We ran r2SCAN+rVV10 on the etch step *NbBr2 + *Br → NbBr3(g) (the Nb is an adatom, and takes Br from the terrace) on Nb(110) with its terrace covered by 0.8 Br per nm² (1.23 nm² surface cell) and found that its Bader charge of the reacting Nb atom at the transition state is 0.43 e and its Bader charge of the reacting Br atom at the transition state is -0.66 e.

We ran r2SCAN with HSE06 band edges on silicon-site tungsten in Si<sub>2</sub>CN<sub>4</sub> (silicon carbodiimide nitride) [Aea2, #41] (using elemental reference phases for the atomic chemical potentials) (remark: not checked against measurements) and found that its formation energy with Fermi level in mid gap is 4.69 eV and its most stable charge with Fermi level in mid gap is 0.00 e.

We ran HSE06 on the complex formed by silicon-site germanium and nitrogen-site oxygen in β-trisilicon tetranitride (charge-state-specific ground-state geometry) (remark: not checked against measurements) and found that its lowest principal value of the elastic dipole (positive if it expands the crystal) (charge +1, Fermi level at the valence band top) is 3.7 eV, its middle principal value of the elastic dipole (positive if it expands the crystal) (charge +1, Fermi level at the valence band top) is 5.2 eV and its highest principal value of the elastic dipole (positive if it expands the crystal) (charge +1, Fermi level at the valence band top) is 5.2 eV.

When the band of the O-H stretch of hydrogen-bonded OH bonded to Si (the 3rd highest in wavenumber of 3 such; one mode per cell) at the reacting site before the step O-H* + (O)2Hf(NEtMe)2* → (O)3Hf(NEtMe)* + HNEtMe (earlier: Hf(NEtMe)4 binds at O-H and loses NEtMe as HNEtMe, then the grafted group loses NEtMe as HNEtMe to another O-H) on amorphous SiO2 with 4.1 OH per nm² (1.5 nm² cell) is calculated with r2SCAN+rVV10 (remark: one small patch, and a learned potential made the glass), the mean length of the stretching bonds is 0.979 Å, the Cartesian force constant between the bond's two atoms (along the bond) is 40.5 eV/Å² and the hydrogen-bond length from H to O is 1.68 Å.

When the complex formed by zinc-site aluminum and zinc-site lithium in InGaZnO<sub>4</sub> (indium gallium zinc oxide) [P2/m, #10] (Ga and Zn ordered in rows, charge +1, spin 1/2, about C1 symmetry, nucleus: Zn with 4 O at 1.96 to 2.04 Å, 2.04 Å from the atom with the most spin) is calculated with PBEsol on HSE06 geometries (remark: the isotropic part lacks core polarization), the isotropic ⁶⁷Zn hyperfine coupling a is -13.6 MHz and the axial ⁶⁷Zn hyperfine coupling b (A∥ = a + 2b) is -1.60 MHz.

We ran r2SCAN-D4//ωB97X-D3(BJ) on the gas-phase dissociation Sc(SMe)3 → Sc(SMe)2 + SMe (remark: not checked against measurements) and found that its bond dissociation energy at 0 K is 3.77 eV.

When In-site-doped In<sub>2</sub>O<sub>3</sub> (Ia-3) with [Nb]/([Nb] + [In]) = 1.56% (4.8×10²⁰ cm⁻³) (neutral dopant in a periodic supercell, site coordinated by 6 O, undoped r2SCAN lattice parameters, site symmetry 2, without SOC) is calculated with TASK on r2SCAN geometries (remark: the same calculation in HSE06 missed its lab check), the optical effective mass of the electrons is 0.412 m_e and the unscreened plasma energy is 1.79 eV.

When AsH<sub>3</sub> adsorbed on fluorinated rutile SnO<sub>2</sub>(110) with 4.7 terminal and 4.7 bridging F per nm² (adsorbed as the whole molecule, 0.78 per square nanometre) is calculated with r2SCAN+rVV10, the shortest nonbonded distance from adsorbate As to surface F is 3.07 Å and the largest change in As-H bond length on adsorption is -0.014 Å.